Calculated properties

Formula, System, Theory, Remark, Result
α-cristobalite SiO2(101) with 4.9 single silanols per nm², "etch step (*NH)(*O)2SiF + HF(g) + HF(g) → (*O)2SiF2···*NH2 + HF(g) (HF adding across the Si-N back bond, with a second HF as the proton's relay; NH in place of one of the site's O neighbours), 1.63 nm² cell", r2SCAN+rVV10, not checked against measurements; a better way to the gas may need less, desorption energy (E_des) of the gas-phase product 0.53 eV
"otherwise clean Si(001)-2×1, calculated in a cell of four dimers", "reaction H* + H* → H2(g) (recombinative desorption) at neighbouring atoms of two dimers in one row (Si-H and Si-H), 1.18 nm² cell", HSE06-D3(BJ)//r2SCAN+rVV10, "not checked against measurements; a bare dimer is flat rather than buckled in some state; a state with two lone dangling bonds may have a lower, spin-polarized form; includes a rearrangement after desorption", E_des of the gaseous product -0.23 eV
β-Si₃N₄(0001) with mixed NH₂ (6.0 per nm²) and NH (6.0 per nm²) termination, "reaction N-Ti(NMe2)3* + NH3 → N-Ti(NH2)(NMe2)2* + HNMe2 (co-reactant's ligand exchange; following N-H* + Ti(NMe2)4 → N-Ti(NMe2)3* + HNMe2; the grafted Ti is bonded to one NH of the surface), 1.50 nm² cell", rev-vdW-DF2//r2SCAN+rVV10, not checked against measurements; includes a rearrangement after desorption, E_des of the gaseous product -0.26 eV
"F-covered monoclinic HfO₂(1̄11), 18.3 F atoms/nm²", "ligand transfer F* + SiHCl(CH3)2 → Cl* + SiHF(CH3)2, which hands Cl to a top Hf atom (originally bonded to 5 F and 3 O), 1.31 nm² cell", ωB97M-V//r2SCAN+rVV10, "not checked against measurements; includes a rearrangement after desorption; the ligand ends on another atom; the starting site has a lower form; the surface is metastable, as it has a lower form", desorption energy (E_des) of the gas-phase product -0.41 eV